## Sc3In2N5 (R-3m)
PET-MAD-S 1.6 (machine-learned potential) results
min. optical phonon freq. at Γ (imag. as negative): 88.27 cm^-1

## Ga6PAs2Sb3 (Pm)
PBEsol results
min. optical phonon freq. at Γ (imag. as negative): 42.04 cm^-1

## Co2GeSi (P4/mmm)
PET-OMat-S (machine-learned potential) results
min. optical phonon freq. at Γ (imag. as negative): 81.44 cm^-1

## Bi2Te3, 2D form
PBEsol results
min. optical phonon freq. at Γ (imag. as negative): 38.48 cm^-1

## CaPCl (I4mm)
optB88-vdW results
min. optical phonon freq. at Γ (imag. as negative): -118.2 cm^-1

## As2Se3, 2D form, +0.8% uniaxial strain along a shortest lattice vector
PBEsol results
min. optical phonon freq. at Γ (imag. as negative): 22.51 cm^-1

## ZnSnN2 (R-3m), on the lattice of ZnGeN2
PBE+D3(BJ) results
min. optical phonon freq. at Γ (imag. as negative): 159.4 cm^-1

## PbCu2S2 (I4/mmm)
AM05 results
min. optical phonon freq. at Γ (imag. as negative): 28.00 cm^-1

## Ca2PbP2 (P-4m2)
MACE-MPA-0 (machine-learned potential) results
min. optical phonon freq. at Γ (imag. as negative): 78.09 cm^-1

## CsKBr2 (P-3m1)
PET-OMat-S (machine-learned potential) results
min. optical phonon freq. at Γ (imag. as negative): 47.48 cm^-1

## CsIF2 (R-3m)
PBEsol results
min. optical phonon freq. at Γ (imag. as negative): 41.44 cm^-1

## MoPb2 (P6222)
PBE results
min. optical phonon freq. at Γ (imag. as negative): 43.24 cm^-1